Computed values

compound; symmetry; case; functional; remark; D(E) averaged from about 0.4 eV below to about 0.4 eV above EF [states/eV per atom]
intermetallic NiAu4Ag; #123; V_Au^{0} center (next to 4 Ag and 8 Au), 24-atom cell; DFT-r2SCAN; -; 0.719
intermetallic SrIn6Ga2; #123; Pb_Ga center, 1 in 8; DFT-r2SCAN; doubtful; 0.390
W3VS6Se2; Imm2; As substituting for S (next to 3 W), 1 in 12; DFT (LDA); -; 0.473
intermetallic BaMg6Zn4; #187; V_Zn^{0} center (9-fold site), 33-atom cell; HISS; -; 0.354
Mo3VS6Se2; #44; -; r2SCAN+D3(BJ); doubtful; 0.283
intermetallic Ta2Ni5; #15; Ta_i^{0} center, 28-atom cell; DFT-r2SCAN; -; 0.654
Yb9Si13Ge2; #146; far pair; DFT-HSE06; doubtful; 0.377
intermetallic Hf4FePt; #124; V_Pt^{0} center, 24-atom cell; DFT-PBEsol; -; 1.168